Calculated properties

- NiSi (Pnma), bound B–vacancy pair, with the vacancy on the Ni site,, B coordination: 4 Si + 1 Ni: r2SCAN (remark: not checked against measurements) ZPE-uncorrected E_bind(B_i–vacancy) with attraction taken as positive 1.19 eV, vacancy trapping energy of interstitial boron with zero-point correction (positive when trapping is favorable) 1.18 eV
- TiSi (Pnma), bound B–vacancy pair, with the vacancy on the Ti site,, B surrounded by 3 Si and 6 Ti, with matrix Si pushed off the lattice sites: r2SCAN (remark: not checked against measurements) ZPE-uncorrected E_bind(B_i–vacancy) with attraction taken as positive 1.12 eV, vacancy trapping energy of interstitial boron with zero-point correction (positive when trapping is favorable) 1.14 eV
- CoAl (Pm-3m), bound B–vacancy pair, with the vacancy on the Al site,, B coordination: 8 Co + 6 Al: r2SCAN+rVV10 on rescaled r2SCAN geometries (remark: not checked against measurements; run without spin, though r2SCAN would give the crystal moments) ZPE-uncorrected E_bind(B_i–vacancy) with attraction taken as positive 4.59 eV, E_b(B–vacancy) for interstitial B (positive = bound, incl. r²SCAN ZPE) 4.69 eV
- NiAl (Pm-3m), B trapped at a vacancy of Al, B next to 8 Ni and 6 Al: RPBE on rescaled r2SCAN geometries (remark: not checked against measurements; the lone vacancy reconstructs, with one Ni atom moved from its own site to a site of Al) ZPE-uncorrected E_bind(B_i–vacancy) with attraction taken as positive 2.46 eV, E_b(B–vacancy) for interstitial B (positive = bound, incl. r²SCAN ZPE) 2.54 eV